First-principles data

r2SCAN+rVV10 predicts that PCl3 adsorbed on bare (100)-oriented Ge surface reconstructed into a p(2×2) pattern of tilted dimers (1.28 nm² supercell) has a shortest adsorbate–surface P–Ge distance (P of the adsorbate, Ge of the surface) of 2.38 Å.